Simulation summary

Calculations on Li2PdBr6 (space group R-3, no. 148) with BEEF-vdW yield a lowest Γ-point phonon frequency excluding acoustic modes (imaginary reported as negative) of 60.45 cm⁻¹.
With PET-OMat-S (machine-learned potential), we obtain for IrNi5Cu4 (space group P4/mmm, no. 123) a lowest Γ-point phonon frequency excluding acoustic modes (imaginary reported as negative) of 57.10 cm⁻¹.